Simulation summary

LAK run on MgV2Se4 (#227) (remark: doubtful: it includes the strain energy of another functional's geometry) finished: formation energy per atom = -1.02 eV atom⁻¹
DFT-PBEsol run on BaTi2ZrO6 (#123) finished: formation energy per atom = -2.92 eV atom⁻¹
DFT-HSE06 run on Y4PbPTe2 (#74) finished: formation energy per atom = -1.39 eV atom⁻¹
DFT-PBEsol run on Mo2Co4PtGeSi4 (#107) finished: formation energy per atom = -0.35 eV atom⁻¹